Simulation summary

Compound & Symmetry & Functional & Plasma energy [eV] & Fermi velocity vF (rms) [×10⁵ m/s] & λ × ρ0 [×10⁻¹⁶ Ω m²] & Lowest Drude plasma frequency [eV] & ωp,max [eV] & Figure of merit ρλ along the optimal transport axis [×10⁻¹⁶ Ω m²] \\
\hline
Ca5Zn2Ga & I4/mcm & r2SCAN & 2.84 & 4.06 & 26.2 & 2.10 & 3.15 & 21.9 \\
NaCu4Sb2 & R-3m & r2SCAN & 4.42 & 7.66 & 20.9 & 0.57 & 5.40 & 14.1 \\